Carbon trapped by the nitrogen vacancy in niobium(III) nitride [P-6m2] (C coordinated by 6 Nb and 2 N) was studied in r2SCAN, where its shortest C-Nb interatomic distance equals 2.24 Å, its shortest C-N interatomic distance equals 2.91 Å and its distance from C to the nearest ideal N lattice site (vacant) equals 0.00 Å.